Nb6MoSn (space group Pm-3) by HSE06 => calculated bandgap energy 0.0 eV
Sc6P3TeSe2 (space group C2/m, no. 12), on the lattice of Sc6As3TeSe2 by r²SCAN (remark: without LO-TO splitting) => highest-frequency Γ mode without LO–TO splitting 342 cm^-1
AlB4N5 (space group R3m, no. 160) by r2SCAN-L => orientationally averaged effective hole mass (harmonic average) 0.975 m_0
ZnAuCsSe2 (space group Cmme, no. 67) by PET-MAD-S 1.6 (machine-learned potential) => volume 29 Å^3/atom